Crystal & Symmetry & System & Functional & Remark & Result \\
\hline
ScHfTi2N4 & #10 & - & PET-OMat-S (machine-learned potential) & - & polycrystalline shear modulus in the Voigt-Reuss-Hill approximation 160.1 GPa; aggregate Young's modulus Y (VRH) 393.2 GPa; isotropic Poisson ratio (VRH) 0.229; polycrystalline P-wave velocity 7.858 km s⁻¹; transverse sound velocity vt of the polycrystalline aggregate 4.662 km s⁻¹; elastic Debye temperature θD 700.3 K \\
Gd2Mn2O7 & C2/m & - & CHGNet 0.3.0 (machine-learned potential) & doubtful: it relaxed to a cell whose proportions differ from the given one's by over 8% & polycrystalline shear modulus in the Voigt-Reuss-Hill approximation 13.66 GPa; aggregate Young's modulus Y (VRH) 39.00 GPa; isotropic Poisson ratio (VRH) 0.428; polycrystalline P-wave velocity 4.520 km s⁻¹; transverse sound velocity vt of the polycrystalline aggregate 1.606 km s⁻¹; elastic Debye temperature θD 218.9 K \\
Gd4SnPTe2 & #74 & C2/m atomic arrangement with 62% mixed pairs & PET-OMat-S (machine-learned potential) & - & polycrystalline shear modulus in the Voigt-Reuss-Hill approximation 29.99 GPa; aggregate Young's modulus Y (VRH) 76.29 GPa; frequency of the highest optical mode at Γ in the computed cell 186.4 cm-1; energy measured from that of the P2/m ordering with an unlike-pair fraction of 46% 65.17 meV per atom; isotropic Poisson ratio (VRH) 0.272; polycrystalline P-wave velocity 3.606 km s⁻¹ \\
CaZrWO6 & #149 & - & r2SCAN & - & polycrystalline shear modulus in the Voigt-Reuss-Hill approximation 53.12 GPa; aggregate Young's modulus Y (VRH) 137.3 GPa; elastic modulus C11 263.1 GPa; elastic modulus C12 135.3 GPa; elastic modulus C13 58.28 GPa; elastic modulus C33 105.8 GPa \\
W2GePt3 & #8 & - & PET-OMAD-S (machine-learned potential) & - & polycrystalline shear modulus in the Voigt-Reuss-Hill approximation 90.77 GPa; aggregate Young's modulus Y (VRH) 244.9 GPa; isotropic Poisson ratio (VRH) 0.349; polycrystalline P-wave velocity 4.542 km s⁻¹; transverse sound velocity vt of the polycrystalline aggregate 2.188 km s⁻¹; elastic Debye temperature θD 297.1 K \\
wurtzite HgS & P63mc & - & SOGGA & - & polycrystalline shear modulus in the Voigt-Reuss-Hill approximation 15.53 GPa; aggregate Young's modulus Y (VRH) 42.99 GPa; elastic modulus C11 84.44 GPa; elastic modulus C12 54.92 GPa; elastic modulus C13 45.90 GPa; elastic modulus C33 94.02 GPa \\
K2CaCd2Te4 & C2/m & - & MACE-MPA-0+D3(BJ) (machine-learned potential) & - & polycrystalline shear modulus in the Voigt-Reuss-Hill approximation 10.79 GPa; aggregate Young's modulus Y (VRH) 27.33 GPa; isotropic Poisson ratio (VRH) 0.267; polycrystalline P-wave velocity 2.688 km s⁻¹; transverse sound velocity vt of the polycrystalline aggregate 1.516 km s⁻¹; elastic Debye temperature θD 155.7 K \\
Mn2Fe3Al3 & #47 & - & MACE-MPA-0 (machine-learned potential) & doubtful: it relaxed to a cell whose proportions differ from the given one's by over 8% & polycrystalline shear modulus in the Voigt-Reuss-Hill approximation 58.21 GPa; aggregate Young's modulus Y (VRH) 150.0 GPa; isotropic Poisson ratio (VRH) 0.288; polycrystalline P-wave velocity 5.718 km s⁻¹; transverse sound velocity vt of the polycrystalline aggregate 3.119 km s⁻¹; elastic Debye temperature θD 447.1 K \\
LiGe2P3 & #9 & - & PET-OMat-S (machine-learned potential) & - & polycrystalline shear modulus in the Voigt-Reuss-Hill approximation 30.28 GPa; aggregate Young's modulus Y (VRH) 76.00 GPa; frequency of the highest optical mode at Γ in the computed cell 453.8 cm-1; ΔE vs. Imm2 order -1.494 meV per atom; isotropic Poisson ratio (VRH) 0.255; polycrystalline P-wave velocity 5.309 km s⁻¹ \\
FeCoPtAu5 & #25 & - & PET-OMat-S (machine-learned potential) & - & polycrystalline shear modulus in the Voigt-Reuss-Hill approximation 28.21 GPa; aggregate Young's modulus Y (VRH) 79.57 GPa; isotropic Poisson ratio (VRH) 0.410; polycrystalline P-wave velocity 3.346 km s⁻¹; transverse sound velocity vt of the polycrystalline aggregate 1.304 km s⁻¹; elastic Debye temperature θD 173.9 K \\
MnFe2 & Cmcm & - & MACE-MPA-0 (machine-learned potential) & - & polycrystalline shear modulus in the Voigt-Reuss-Hill approximation 107.3 GPa; aggregate Young's modulus Y (VRH) 275.5 GPa; isotropic Poisson ratio (VRH) 0.284; polycrystalline P-wave velocity 6.309 km s⁻¹; transverse sound velocity vt of the polycrystalline aggregate 3.468 km s⁻¹; elastic Debye temperature θD 528.3 K \\
Hf3TiRh4Si4 & Cm & - & PET-OMAD-S (machine-learned potential) & - & polycrystalline shear modulus in the Voigt-Reuss-Hill approximation 85.45 GPa; aggregate Young's modulus Y (VRH) 221.4 GPa; frequency of the highest optical mode at Γ in the computed cell 404.3 cm-1; ΔE vs. Pm order 1.214 meV per atom; isotropic Poisson ratio (VRH) 0.295; polycrystalline P-wave velocity 5.383 km s⁻¹ \\
SrMn2Al9 & #191 & - & PET-OMat-S (machine-learned potential) & doubtful: it relaxed to a cell whose proportions differ from the given one's by over 8% & polycrystalline shear modulus in the Voigt-Reuss-Hill approximation 41.50 GPa; aggregate Young's modulus Y (VRH) 102.6 GPa; elastic modulus C11 135.7 GPa; elastic modulus C12 54.69 GPa; elastic modulus C13 45.30 GPa; elastic modulus C33 66.46 GPa \\
RbCuMgS2 & Cmme & - & PET-OMAD-S (machine-learned potential) & - & polycrystalline shear modulus in the Voigt-Reuss-Hill approximation 9.01 GPa; aggregate Young's modulus Y (VRH) 24.07 GPa; isotropic Poisson ratio (VRH) 0.336; polycrystalline P-wave velocity 3.298 km s⁻¹; transverse sound velocity vt of the polycrystalline aggregate 1.641 km s⁻¹; elastic Debye temperature θD 191.2 K \\
SnZn5Se2Te4 & P3m1 & - & PET-MAD-S 1.6 (machine-learned potential) & - & polycrystalline shear modulus in the Voigt-Reuss-Hill approximation 20.16 GPa; aggregate Young's modulus Y (VRH) 52.33 GPa; elastic modulus C11 73.72 GPa; elastic modulus C12 28.53 GPa; elastic modulus C13 26.20 GPa; elastic modulus C33 79.09 GPa \\
RbScSSe & #160 & using the KScSSe cell parameters & PBEsol & - & polycrystalline shear modulus in the Voigt-Reuss-Hill approximation 33.75 GPa; aggregate Young's modulus Y (VRH) 85.51 GPa; elastic modulus C11 101.7 GPa; elastic modulus C12 32.20 GPa; elastic modulus C13 43.46 GPa \\
HgCd5S4Te2 & #156 & - & MACE-MPA-0 (machine-learned potential) & - & polycrystalline shear modulus in the Voigt-Reuss-Hill approximation 13.17 GPa; aggregate Young's modulus Y (VRH) 35.76 GPa; elastic modulus C11 59.42 GPa; elastic modulus C12 35.51 GPa; elastic modulus C13 29.13 GPa; elastic modulus C33 71.71 GPa \\
Co2Pt2PdNi & #99 & - & MACE-MPA-0 (machine-learned potential) & - & polycrystalline shear modulus in the Voigt-Reuss-Hill approximation 92.44 GPa; aggregate Young's modulus Y (VRH) 241.9 GPa; elastic modulus C11 364.0 GPa; elastic modulus C12 105.8 GPa; elastic modulus C13 173.7 GPa; elastic modulus C33 261.1 GPa \\
Mg2Hg2BeZn3S8 & #6 & - & PET-OMAD-S (machine-learned potential) & - & polycrystalline shear modulus in the Voigt-Reuss-Hill approximation 23.65 GPa; aggregate Young's modulus Y (VRH) 63.32 GPa; isotropic Poisson ratio (VRH) 0.338; polycrystalline P-wave velocity 4.607 km s⁻¹; transverse sound velocity vt of the polycrystalline aggregate 2.277 km s⁻¹; elastic Debye temperature θD 277.0 K \\
InGa2AlSb4 & P-42m & - & PET-MAD-S 1.6 (machine-learned potential) & - & polycrystalline shear modulus in the Voigt-Reuss-Hill approximation 24.67 GPa; aggregate Young's modulus Y (VRH) 62.89 GPa; elastic modulus C11 68.08 GPa; elastic modulus C12 35.02 GPa; elastic modulus C13 35.51 GPa; elastic modulus C33 70.25 GPa \\
Ga2Al4AsBi5 & P3m1 & on the lattice of Ga2Al4AsSb5 & r2SCAN & - & polycrystalline shear modulus in the Voigt-Reuss-Hill approximation 27.46 GPa; aggregate Young's modulus Y (VRH) 72.35 GPa; elastic modulus C11 107.9 GPa; elastic modulus C12 50.04 GPa; elastic modulus C13 40.26 GPa; elastic modulus C33 117.9 GPa \\
CrAg3 & I4/mmm & - & PET-OMat-S (machine-learned potential) & - & polycrystalline shear modulus in the Voigt-Reuss-Hill approximation 29.14 GPa; aggregate Young's modulus Y (VRH) 77.57 GPa; isotropic Poisson ratio (VRH) 0.331; polycrystalline P-wave velocity 3.594 km s⁻¹; transverse sound velocity vt of the polycrystalline aggregate 1.806 km s⁻¹; elastic Debye temperature θD 232.5 K \\
CaAl2Te4 & P-42m & - & PET-OMAD-S (machine-learned potential) & - & polycrystalline shear modulus in the Voigt-Reuss-Hill approximation 5.20 GPa; aggregate Young's modulus Y (VRH) 14.58 GPa; elastic modulus C11 37.12 GPa; elastic modulus C12 32.88 GPa; elastic modulus C13 16.68 GPa; elastic modulus C33 27.44 GPa \\
FeGa & #221 & - & PET-OMat-S (machine-learned potential) & - & polycrystalline shear modulus in the Voigt-Reuss-Hill approximation 56.11 GPa; aggregate Young's modulus Y (VRH) 151.2 GPa; elastic modulus C11 199.5 GPa; elastic modulus C12 148.3 GPa; elastic modulus C44 94.24 GPa; isotropic Poisson ratio (VRH) 0.348 \\